crystal, space group, method, result
Sc₂B₃C, Pmma, r2SCAN, shear modulus 221 GPa; Young's modulus 494 GPa
Ti₂VMo₂Tc₂, R3̄m, r2SCAN, net magnetic moment 0.0 μB/atom
potassium peroxide, Cmce, "the study of doping limits (r²SCAN, against HSE06's band edges)", p-type doping limit above the valence-band top -0.18 eV
NaCrF₆, P4₂/mcm, r²SCAN+U+rVV10, formation energy -2.5 eV/atom